{"compound": "ordered CuBS1.5Se0.5", "space_group": "C2", "method": "hybrid DFT (HSE06)", "calculated E_gap [eV]": 2.60}
{"compound": "Au2SiS3", "space_group": "Cc", "method": "PET-MAD-S 1.6 (machine-learned potential)", "atomic volume [Å^3/atom]": 22.0}
{"compound": "Ba3La4O9", "space_group": "R32", "method": "DFT (r2SCAN)", "average electron effective mass [m_0]": 0.64}
{"compound": "alpha′-Ag3In", "space_group": "Pm-3m", "method": "DFT (r2SCAN)", "E_f [eV atom⁻¹]": -0.03}
{"compound": "HfTi2Ru", "space_group": "P4/mmm", "method": "WC", "remark": "doubtful: it includes the strain energy of another functional's geometry", "E_f [eV atom⁻¹]": -0.34}
{"compound": "Cr2FeAl", "space_group": "Pmmm", "method": "DFT-PBEsol", "remark": "doubtful", "magnetization M [μB per atom]": 0.23}
{"compound": "YLaInSn", "space_group": "F-43m", "system": "on the lattice of CaLaInSn", "method": "DFT (r2SCAN)", "electronic DOS in a window of about ±0.2 eV centered on the Fermi energy [states/eV per atom]": 0.763, "mean Fermi speed [10⁵ m/s]": 4.376, "polarization-averaged intraband plasma energy [eV]": 4.303, "direction-averaged ρλ [10⁻¹⁶ Ω m²]": 17.65}
{"compound": "ScHfAg4", "space_group": "P4/mmm", "method": "r2SCAN+SOC", "atomic volume [Å^3/atom]": 18.4}
{"compound": "YHfAu2Ge2", "space_group": "P-3m1", "method": "DFT-PBEsol", "E_f [eV atom⁻¹]": -0.64}
{"compound": "KIF2", "space_group": "P63/mmc", "system": "biaxial ε_∥ = +1.5%, (10-10) plane", "method": "hybrid DFT (HSE06)", "calculated E_gap [eV]": 2.99}
{"compound": "PbSi5", "space_group": "C2/m", "system": "biaxial ε_∥ = -1.2%, (001) plane", "method": "DFT (r2SCAN)", "atomic volume [Å^3/atom]": 22.5}
{"compound": "CNH6F", "space_group": "R3m", "system": "biaxial ε_∥ = +1%, (0001) plane", "method": "HSE06+BSE", "lowest direct exciton binding energy [eV]": 2.018, "lowest dipole-allowed exciton energy [eV]": 6.444, "n_BSE(589 nm)": 1.498}
{"compound": "Cs4RbCuO2Te", "space_group": "P4/mmm", "system": "applied [110]–[001] shear of +3.38%", "method": "hybrid DFT (HSE06)", "remark": "without LO-TO splitting", "highest Γ-point phonon frequency [cm⁻¹]": 603}
{"compound": "SrCdCu4O6", "space_group": "Pmm2", "system": "biaxial ε_∥ = +3.6%, (001) plane", "method": "DFT-PBEsol", "lowest zone-center optical phonon frequency (negative if imaginary) [cm⁻¹]": 52.27}
{"compound": "Ru3Cu2Al5", "space_group": "P2/m", "method": "DFT-PBEsol", "E_f [eV atom⁻¹]": -0.56}
{"compound": "CaMgO2", "space_group": "Pmmn", "system": "+1.6% biaxial strain in the (001) plane", "method": "HLE17", "calculated minimum direct band gap [eV]": 5.107}
{"compound": "MnFeNiGa", "space_group": "F-43m", "system": "at 2.5 GPa", "method": "DFT (r2SCAN)", "lowest zone-center optical phonon frequency (negative if imaginary) [cm⁻¹]": 223.5}
{"compound": "Y2ZnIn", "space_group": "Fm-3m", "system": "+1.5% biaxial strain in the (110) plane", "method": "DFT-PBEsol", "calculated E_gap [eV]": 0.00}
{"compound": "monoclinic NiP2", "system": "biaxial ε_∥ = -1.5%, (010) plane", "method": "GAM", "ΔE vs. the undeformed cell [meV atom⁻¹]": 5.248, "avg. in-plane stress (+ = tension) [GPa]": -3.662}
{"compound": "BaMnSb", "space_group": "P4/nmm", "method": "HSEsol", "remark": "not the ground state", "calculated E_gap [eV]": 0.00}
{"compound": "Cr3Si-type V3Ge", "method": "rSCAN", "electronic DOS in a window of about ±0.2 eV centered on the Fermi energy [states/eV per atom]": 1.435}
{"compound": "3R-NbSe2", "system": "biaxial ε_∥ = -1%, (0001) plane", "method": "rVV10", "lowest zone-center optical phonon frequency (negative if imaginary) [cm⁻¹]": 124.7}
{"compound": "Cu2HgSiSe2Te2", "space_group": "C2", "method": "MGGAC", "hole effective mass (harmonic mean over directions) [m_0]": 0.285}
{"compound": "VWPt2", "space_group": "C2/m", "method": "PBEsol+DMFT", "largest lasting magnetic moment of any d shell in the paramagnetic regime [μB]": 0.371, "maximum equal-time d-shell moment [μB]": 1.899, "ratio of the quasiparticle effective mass to the band mass": 1.231}